First-principles data

We ran DFT (LDA) on KCN [#9] (under 2 GPa) and found that its volume is 18.5 Å³ per atom.